Simulation summary

| formula | case | functional | remark | initial-state O 1s core-level binding energy shift relative to the O average in the defect-free film [eV] | O 1s binding energy shift without final-state effects, relative to the same atom in the absence of the defect [eV] |
|---|---|---|---|---|---|
| InGaZnO4 (amorphous) | O atom (bonded to 1 In and 2 Ga; 3.62 Å from the defect) at an O vacancy holding one H (charge -1; as H on metal; the missing O was bonded to 3 In and 1 Zn; nearest metals Zn at 1.6 Å, In at 2.0 Å, In at 2.3 Å, In at 2.5 Å and Ga at 3.6 Å) | DFT-r2SCAN | not checked against measurements; a learned potential made the glass; metals trap two of the electrons, and in HSE06 such forms are almost never as stable as charge +1; without the cell's charged background, about 0.2 eV higher per unit of positive charge; with the core hole its sign may differ | 0.30 | 0.20 |